First-principles data

With HSE, we obtain for an Al_Zn center (site 1 of 4) in Cd4S7TeZn4 in Pm, No. 6 (1 in 8) (remark: doubtful: it includes the strain energy of another functional's geometry) a ΔE_sub of 0.83 eV.
With HSE06+D3(BJ), we obtain for a Nb_Mo center (next to 2 S, 3 Se and 1 Te) in Mo4S2Se5Te in Pm, No. 6 (1 in 16) (remark: doubtful: it includes the strain energy of another functional's geometry) a ΔE_sub of -0.64 eV.
Calculations on Ag substituting for Zn in Au7Zn in Fm-3m (1 in 4) with GGA-PBEsol yield a ΔE_sub of 0.36 eV.
Calculations on a Cr_V center in paramontroseite O2V in Pnma, No. 62 (1 in 8) with r²SCAN (remark: doubtful) yield a ΔE_sub of 0.80 eV.